Within BEEF-vdW, Ga substituting for Ge in Cu2CoGeS4 in I-42m (1 in 4) (remark: not the ground state; doubtful: it includes the strain energy of another functional's geometry) is found to have a substitution energy of -0.90 eV.